- A15 Cr₃Si, In_Si defect, 1 in 8: PBEsol substitutional energy 3.49 eV
- trigonal Pd₂In₃ (No. 164), Ta_Pd defect, 1 in 12: LDA (remark: doubtful: it includes the strain energy of another functional's geometry) substitutional energy 2.97 eV
- hexagonal Ca₅Pb₃ (No. 193), Ag_Pb defect, 1 in 12: HSE06 (remark: doubtful) substitutional energy 0.59 eV
- cubic Ir₂NiGa (No. 225), Mn_Ir defect, 1 in 16: r2SCAN substitutional energy -0.77 eV